Simulation summary

Calculations on an O atom (bonded to 3 In and 1 Zn at 2.07 to 2.25 Å) in amorphous InGaZnO4 generated with a cooling rate of 3 K/ps (defect-free, quenched sample 3) with LAK on r2SCAN geometries (remark: such values missed their lab check; a learned potential made the glass) yield a ¹⁷O quadrupolar coupling constant C_Q of -1.52 MHz.